First-principles data

r2SCAN on r2SCAN+rVV10 geometries run on a free-standing (011) film of 8 cation layers cut from polar orthorhombic (Pca21) HfO2, polar axis c, 1×2 cell, with 3 × (OH⁻ added on the positive face and H⁺ added on the negative face) per 74 Å² cell (remark: not checked against measurements) finished: ΔE_bulk of the parent phase relative to the m-phase (P21/c) = 61.7 meV per cation
r2SCAN on r2SCAN+rVV10 geometries run on unsupported (001) nanosheet comprising 6 cationic layers of orthorhombic Pbcn-ZrO2, indexed on a 5.0 × 5.6 × 5.2 Å cell, with 1 H2O taken up on each face per 28 Å² cell (remark: not checked against measurements) finished: ΔE_bulk of the parent phase relative to the m-phase (P21/c) = 125.9 meV per cation
PBEsol on r2SCAN+rVV10 geometries run on substrate-free Hf0.5Zr0.5O2 film 6 cation layers thick, cut parallel to the (110) plane of the tetragonal P42/nmc crystal, indexed on a 3.6 × 3.6 × 5.2 Å cell, Hf and Zr in alternate planes, bare (remark: not checked against measurements) finished: ΔE_bulk of the parent phase relative to the m-phase (P21/c) = 106.6 meV per cation